First-principles data

1. H-terminated Si(001)-(2×1) under +3.0% biaxial strain, reaction BH3(g) + H* → BH2* + H2(g) (exchange with a surface group; the two bonds swap partners) at a surface Si atom, A = 2.51 nm² per surface cell: rev-vdW-DF2//r2SCAN+rVV10 (remark: not checked against measurements; a higher saddle may lie on the way; the saddle covers only a later part of the step; the saddle covers only part of the step) reverse activation barrier measured from the adsorbed final state 0.08 eV
2. SiFCH3* → SiCH3* + F* on Pt(111): rev-vdW-DF2 (remark: this method missed its lab check; the top lies below the separated reactants or products) Ea from the adsorbed reactant 1.43 eV
3. amorphous multicomponent oxide with In, Ga and Zn cations in a mole ratio of 2:3:1, O atom (bonded to 2 In and 1 Ga; 3.38 Å from the defect) at interstitial H (charge +1; as a hydroxyl; nearest metals Ga at 2.5 Å, In at 2.6 Å, In at 2.8 Å, In at 2.8 Å and In at 3.1 Å): LAK on r2SCAN geometries (remark: such values missed their lab check; a learned potential made the glass) ¹⁷O quadrupolar coupling constant C_Q 4.85 MHz
4. Te-doped InN (P63mc, 2.78% of N sites substituted, 8.9×10²⁰ cm⁻³), periodic charge-neutral doping, pristine r2SCAN lattice constants, SOC not included: LAK on r2SCAN geometries (remark: not checked against measurements) root-mean-square matrix element for electron scattering by dopants, multiplied by the cell volume, at wavevector transfer 0.55 Å⁻¹ and 1.44 eV from the band edge 52 eV Å³
5. 2H-MoS2, P_S-Va_Mo complex, 2H polytype, at the measured lattice, charge -3, atom: P with 3 S at 2.08 to 2.60 Å and 2 Mo at 2.47 Å, part of the defect: HSE06 ΔSCF on r2SCAN geometries (remark: such values missed their lab check, which had only other elements; an unsure alignment) P 2p XPS chemical shift vs. P on the S site (q = -1) 0.61 eV
6. a-In-Ga-O (cation ratio In:Ga = 2:1), O atom (neighbours Ga at 1.84 Å (which has 4 O), In at 2.14 Å (5 O), In at 2.15 Å (6 O)), sample 6, generated by quenching, no defect introduced, smeared by 1 eV, energy axis anchored to the peak position measured for ZnO: r2SCAN with half a core hole (remark: not checked against measurements; a learned potential made the glass) σ_peak (O K-edge absorption, 1st of 4 peaks) 1.00 Mb, oxygen K-edge photoabsorption cross section at peak 2 of 4 0.90 Mb, oxygen K-edge X-ray absorption cross section at peak 3 of 4 0.92 Mb, O K-edge XAS intensity at the top of peak 4 of 4 (as a cross section) 0.45 Mb
7. F-modified a-HfO2 (O → 2 F, 0.8 per nm²), initially bare, recoil ejection of F from the surface, F atom 0.57 Å below the topmost atom, with 2 F-Hf bonds to the surface, 9.467 eV recoil along the outward surface normal, 1.19 nm² cell, 0 K, single trajectory: r2SCAN molecular dynamics (remark: the fragment may still share charge with the slab where its flight was stopped; a learned potential made the glass) magnetization integrated over the atomic spheres of the F at 5.58 fs 0.00 Bohr magnetons, magnetization integrated over the atomic spheres of the F at 11.57 fs 0.00 Bohr magnetons, magnetization integrated over the atomic spheres of the F at 17.05 fs 0.00 Bohr magnetons, magnetization integrated over the atomic spheres of the F at 24.31 fs 0.00 Bohr magnetons, magnetization integrated over the atomic spheres of the F at 32.37 fs 0.00 Bohr magnetons, magnetization integrated over the atomic spheres of the F at 41.22 fs 0.00 Bohr magnetons
8. wurtzite GaN (P63mc), Ca on Ga's site next to interstitial F, charge -1, C1 symmetry, local vibrational mode: the 2nd highest of 9, mostly of atoms other than the defect's F: RPBE at r2SCAN's lattice (remark: may lie within the host's longitudinal optical band) harmonic wavenumber 774 cm⁻¹
9. uncovered (100) face of Si0.5Ge0.5, reconstructed into asymmetric dimers with primitive (2×2) periodicity, F atom (in F3Si; bonded to Si; one of 3 alike) of reacted SiF4 (split into F3Si (on Ge) and F (on Si)), adsorbate coverage of 0.82 per nm²: HSE06 ΔSCF on r2SCAN+rVV10 geometries (remark: its lab check passed, but had no case like this; one random arrangement of the alloy; other products may be lower) F 1s binding energy (referenced to the vacuum level of the adsorbate-free surface, calibrated to one measured line) 691.62 eV
10. gas-phase abstraction Rh(cod)Cp + F → Rh(cyclo[CH2CH2CHCHCH2CHCHCH])Cp + HF, cod: 1,5-cyclooctadiene: PW6B95-D3(BJ)//ωB97X-D3(BJ) (remark: the same calculation in ωB97M-V missed its lab check on transition metals' reaction enthalpies) reaction enthalpy ΔHr (298 K) -198.5 kJ mol⁻¹
11. AsGa, Ni_i, most stable geometry for each charge state: DD-r2SCAN relaxation volume in charge state +1 with the Fermi level at the valence band maximum 7.0 Å^3, relaxation volume in charge state +1 with the Fermi level at the conduction band minimum 25.2 Å^3, biaxial strain coefficient of the defect formation energy ((001) plane, tensile positive), lowest value over all orientations, charge state +1, Fermi energy at the valence-band edge -70 meV/%, (dE_f/dε_∥)_max over orientations, (001) biaxial strain, tension positive, q = +1, EF = E_VBM -21 meV/%, dE_f/dε for uniaxial stress ∥ [110] (ε > 0 in tension, q = +1, EF = E_VBM, min. over orientations) -35 meV/%, upper limit over orientations of the formation energy vs. tensile strain slope, uniaxial stress along [110], charge +1, Fermi energy at the valence band edge -10 meV/%
12. Ba-Ta co-doped m-HfO2 (P21/c), 3.12 cat% Ba and 6.25 cat% Ta, fully relaxed, single Hf29Ta2BaO64 SQS: PBEsol (remark: not checked against measurements) mean optical dielectric constant 5.04
13. the reaction CuI* → Cu* + I* on Al/Cu-terminated θ-CuAl2(101): RPBE//rev-vdW-DF2 (remark: this method puts whole depositions too far uphill) reaction energy for separately adsorbed reactants and products -0.14 eV
14. bilayer of GaSe-type GaInS2 (S-In-Ga-S from the bottom) on SnS2 in AbC BccB stacking, site order bottom to top, uppercase = anion, coherently strained layers: r2SCAN+rVV10 (remark: not checked against measurements) energy relative to AbC AbbA stacking -3.13 meV per unit cell, interlayer distance between facing atomic planes 3.084 angstrom, potential step (top vacuum minus bottom vacuum) 438.6 mV, rigid-layer shear (C) mode frequency 16.6 cm⁻¹, rigid-layer compressional mode frequency 30.8 cm⁻¹, net number of electrons transferred per unit area from the lower layer to the upper layer -0.42 ×10¹² cm⁻²
15. MgZnO2 in space group Pmc2₁ with 3.12% Nb substitution on the Mg sublattice, 6.6×10²⁰ cm⁻³, ordered alloy, neutral dopants in a periodic supercell, undoped r2SCAN lattice parameters, without SOC: LAK on r2SCAN geometries (remark: not checked against measurements) first moment of the minority-spin Nb d-derived conduction-band level, measured from the VBM 5.64 eV, bottom of the minority-spin Nb d level in the conduction band above the valence band edge 5.36 eV, upper edge of the minority-spin niobium d level in the conduction band above the valence-band maximum 6.03 eV, occupancy of the minority-spin Nb d level in the conduction band 0.0 %, fraction on the niobium atom of the minority-spin Nb d level in the conduction band 57 %
16. 4H-CSi, silicon-on-carbon antisite complexed with silicon-site vanadium, 4H polytype, charge -1, C3v symmetry, atom: the defect's Si, with 3 Si and 1 V as neighbours: r2SCAN largest eigenvalue of the on-site force-constant matrix (all other atoms held fixed) 23.6 eV/Å², on-site force constant along the intermediate principal axis (all other atoms fixed) 23.2 eV/Å², on-site IFC (softest axis, other atoms fixed) 23.0 eV/Å²